Calculated properties

- Hf3VCo2Ge3 in Amm2: PBEsol volume 15.2 Å³ per atom
- SrAu2Zn2 in P4/nmm: r²SCAN+SOC volume 21.1 Å³ per atom
- Nb15V in Cmmm: PET-OMat-S (machine-learned potential) volume 18.0 Å³ per atom
- He in Im-3m, at 2 GPa: HSE06+D3 volume 9.6 Å³ per atom
- Ti2InN in P63/mmc, ε_[1-100] = -2.4%, uniaxial: r2SCAN volume 14.2 Å³ per atom
- VMo2 in P21/m: PBEsol volume 14.5 Å³ per atom
- ScPtNiGe2 in I-4m2: PBEsol volume 15.9 Å³ per atom
- VNi3Se4 in P-42m: PET-OMat-S (machine-learned potential) volume 19.5 Å³ per atom
- Zn3STe2 in P3m1: PBEsol volume 25.0 Å³ per atom
- V3Nb3Ge2Si in P-62m, non-spin-polarized: PBEsol volume 14.8 Å³ per atom
- AgCd2GaTe4 in Pm: r2SCAN volume 33.3 Å³ per atom
- CaCuBi in P4/nmm: OFR2 volume 23.7 Å³ per atom